DFT results

According to DFT-r2SCAN, P at the Σ19 (116)[1-10] symmetric tilt grain boundary in bcc Mo (one solute atom per 0.61 nm²) (remark: this method missed its lab check) has a segregation energy at the most stable site, relative to a substitutional site in bulk Mo (negative = favorable segregation) of -2.52 eV.
At the DFT-r2SCAN level, Ru at the coincidence interface of Mo(110) with Al-terminated α-Al2O3(0001) (substituting on the most open Mo site, one solute atom per 0.77 nm², matched at 11:4 surface cells, rotated by 7.1°, Al2O3 strained by 2.4% and -3.9%) (remark: not checked against measurements; an idealized interface, with no sites tried inside the Al2O3; the cell's two interfaces act on each other across the thin layer) shows an E$_{seg}$ relative to a substitutional site in bulk Mo (negative if bound) of -0.30 eV.
According to DFT-r2SCAN, Cl at the coincidence interface of Mo(001) with TiN(001) (substituting on the most open Mo site, one solute atom per 0.79 nm², matched at 8:9 surface cells, rotated by 45°, TiN strained by -0.7% and -0.7%) (remark: not checked against measurements; an idealized interface, with no sites tried inside the TiN) has an E$_{seg}$ relative to a substitutional site in bulk Mo (negative if bound) of -2.32 eV.
At the DFT-r2SCAN level, Ti at the Mo(110)/TaN(0001) coincidence interface with N-terminated WC-type TaN (one solute atom per 1.05 nm², matched at 15:14 surface cells, rotated by 0.4°, TaN strained by 1.4% and -0.7%) (remark: not checked against measurements; an idealized interface, with no sites tried inside the TaN) shows a segregation energy at the most stable site, relative to a substitutional site in bulk Mo (negative = favorable segregation) of -1.04 eV.
According to RPBE, fluorine at the coincidence-lattice interface between Mo(110) and the N-terminated (000$\bar{1}$) face of wurtzite-structure AlN (one solute atom per 0.84 nm², matched at 6:5 surface cells, rotated by 19.5°, AlN strained by 1.4% and -0.6%) (remark: not checked against measurements; an idealized interface, with no sites tried inside the AlN) has a segregation energy at the most stable site, relative to a substitutional site in bulk Mo (negative = favorable segregation) of -3.13 eV.